First-principles data

Crystal	Space group	Case	Theory	Result	experimental value
tetragonal Ga4AlSb5	I-4m2	neutral Al-site vacancy, periodic cell with 50 atoms	DFT-HSE06	computed width of the largest electronic gap close to EF 0.770 eV; computed ε(lowest unoccupied) − ε(highest occupied) 0.000 eV	Al0.2Ga0.8Sb (alloy, F-43m): band gap = 0.94 eV (300 K, cast ingot, p-type 8.6e17 to 2.8e18 cm-3, optical)
K2CdGeSe4	I-4	(100) surface, 11.3 Å film	DFT-r2SCAN	surface energy 0.26 J m-2	-